Computed values

Q: What does PBEsol on r²SCAN+rVV10 geometries give for an unsupported (011) nanosheet comprising 8 cationic layers of orthorhombic Pca21-HfO2 (polar axis c, at -3% biaxial strain, bare) (remark: not checked against measurements; it may have no barrier to the lower form; only metastable)?
A: The vacuum level (VL) offset of the +P face with respect to the −P face is -1.26 eV.

Task: estimate the LDA on r²SCAN+rVV10 geometries result for an unsupported (001) nanosheet comprising 6 cationic layers of orthorhombic Pca21-Hf0.5Zr0.5O2 (polar axis c, Hf and Zr in alternate planes, with 1 HF taken up on each face per 26 Å² cell, faces named by its polarization as cut) (remark: not checked against measurements; the film left that phase as it relaxed, and what it became depends on the search; sensitive to the arrangement of H).
Answer: vacuum level (VL) offset of the +P face with respect to the −P face 0.00 eV

Task: estimate the r²SCAN+rVV10 result for an unsupported (101) nanosheet comprising 8 cationic layers of orthorhombic Pca21-ZrO2 (polar axis c, with 2 H2O taken up on each face and 1 × (H⁺ taken off on the positive face and H⁺ added on the negative face) per 37 Å² cell) (remark: not checked against measurements; sensitive to the arrangement of H).
Answer: vacuum level (VL) offset of the +P face with respect to the −P face 1.01 eV and shift in bulk-based ionization potential from the bare-slab value (averaged over both surfaces) -0.61 eV